First-principles data

r²SCAN run on ε-FeSi (P213), (001) surface, 4.4 Å film finished: maximum local spin moment = 2.388 Bohr magnetons
PBE run on EuLuHgCd (I4̄m2) finished: maximum local spin moment = 6.552 Bohr magnetons, mixing enthalpy with respect to Fm3̄m Eu₂HgCd and Fm3̄m Lu₂HgCd = 34.83 meV/atom
PBE run on MnZn₄Se₅ (R3m) finished: maximum local spin moment = 4.204 Bohr magnetons
r2SCAN+D3(BJ) run on ordered Ge₀.₅Si₂.₅N₄ (R3̄m), point defect C(N) (next to 4 Si), sublattice concentration 1/16 finished: maximum local spin moment = 0.341 Bohr magnetons